Computed values

formula & system & method & remark & result \\
\hline
gaseous Mo(O)H(iPr-amd) & name: (N,N'-diisopropylacetamidinato)hydridooxomolybdenum & ωB97M-V//ωB97X-D3(BJ) & not checked against measurements; a ground state's spin is unsure & adiabatic ionization energy 6.58 eV \\
gaseous Ge(dmae) & name: (2-dimethylaminoethoxo)germanium & ωB97M-V//ωB97X-D3(BJ) & not checked against measurements & adiabatic ionization energy 5.24 eV \\
gaseous HfCl2(hmds) & name: (bis(trimethylsilyl)amido)dichlorohafnium & ωB97M-V//ωB97X-D3(BJ) & not checked against measurements & adiabatic ionization energy (the cation is rearranged) 5.43 eV \\
gaseous Co(CO)2(NO)(SMe2) & name: dicarbonyl(dimethyl sulfide)(nitrosyl)cobalt & PBE0-D3(BJ)//ωB97X-D3(BJ) & not checked against measurements & adiabatic ionization energy 6.94 eV; vertical electron affinity 0.25 eV; adiabatic electron affinity (the anion is in loosely held pieces) 0.90 eV; anion vertical detachment energy (the anion is in loosely held pieces) 2.31 eV \\
gaseous CrO2(OH)(OtBu) & name: (tert-butoxo)(hydroxo)dioxochromium & ωB97M-V//ωB97X-D3(BJ) & not checked against measurements; the double hybrid and the other functionals disagree; the ion is at best metastable & adiabatic ionization energy 9.72 eV \\
gaseous NbCl4(NHMe) & name: tetrachloro(methylamido)niobium & CCSD(T)//ωB97X-D3(BJ) & not checked against measurements; the ion is at best metastable & adiabatic ionization energy 8.91 eV \\
gaseous CrO2(OH)(OiPr) & name: hydroxo(isopropoxo)dioxochromium & ωB97M-V//ωB97X-D3(BJ) & not checked against measurements; the double hybrid and the other functionals disagree; the ion is at best metastable & adiabatic ionization energy 9.89 eV \\
gaseous ZnEt(iPr) & name: ethyl(isopropyl)zinc & CCSD(T)//ωB97X-D3(BJ) & not checked against measurements & adiabatic ionization energy 7.93 eV \\
gaseous Co(CO)2(NMe3) & name: dicarbonyl(trimethylamine)cobalt & ωB97M-V//ωB97X-D3(BJ) & not checked against measurements & adiabatic ionization energy 5.47 eV \\